When TiV2Fe in Immm, #71 is calculated with r2SCAN, the field gradient Vzz (Ti) is 1.52 ×10²¹ V/m², the field gradient's asymmetry (Ti) is 0.09, the quadrupole coupling size (Ti) is 9.07 MHz, the highest NQR line (Ti) is 1.94 MHz, the field gradient Vzz (V) is -1.63 ×10²¹ V/m² and the field gradient's asymmetry (V) is 0.26. When CaZnInBr5 in C2/c is calculated with r2SCAN+rVV10, the nearest neighbours (Zn–Br) is 2.41 Å, the nearest neighbours (Ca–Br) is 2.77 Å and the nearest neighbours (In–Br) is 3.11 Å.